- BeP2N4 (Fd-3m): HSEsol net spin moment 0.00 μB/atom
- Be4Al7BO16 (P1): DFT (r2SCAN) net spin moment 0.00 μB/atom
- tetragonal Y2Fe3CoSi4 (No. 129): DFT (r2SCAN) (remark: the magnetic order is undecided) net spin moment 0.74 μB/atom
- monoclinic Cu2PO4 (No. 15): r2SCAN+rVV10 net spin moment 0.00 μB/atom